Simulation summary

## LiAgMnS2 (Fdd2)
DFT-r2SCAN results
ΔH_f: -0.9 eV atom⁻¹

## Ti4Fe3Ir (Im-3m)
DFT-r2SCAN results
ΔH_f: -0.4 eV atom⁻¹

## LiNi2Ga (Fm-3m)
DFT-r2SCAN results
ΔH_f: -0.3 eV atom⁻¹

## KIr2S4 (P2/m), NM calculation
DFT-PBE results
ΔH_f: -0.6 eV atom⁻¹

## Ta3NbO6 (R-3)
DFT-r2SCAN results
ΔH_f: -2.6 eV atom⁻¹

## NaLaPtSn (F-43m)
DFT-PBE results
ΔH_f: -0.7 eV atom⁻¹

## CrNiSi (Imma)
DFT-r2SCAN results
ΔH_f: -0.4 eV atom⁻¹

## KLuHgF6 (P-6)
DFT-r2SCAN results
ΔH_f: -3.2 eV atom⁻¹